Calculated properties

Compound  Symmetry  System  Method  Remark  Aluminum-27 nuclear quadrupole coupling eQV_zz/h [MHz]  Quadrupole asymmetry parameter  Voronoi atomic spin population ρ [electrons]  Integrated s spin density inside the atomic PAW sphere [electrons]  PAW-sphere p spin population of the atom [electrons]  d-projected spin magnetization within the atom's PAW sphere [electrons]
alpha-Al2O3  R-3c  Ga on Al's site next to a vacancy of O, charge +1, spin 1/2, about C1 symmetry, nucleus: Al with 5 O at 1.78 to 1.96 Å, 2.88 Å from the atom with the most spin  HSE  this charge is never the stable one  5.60  0.14  0.078  0.002  0.006  0.005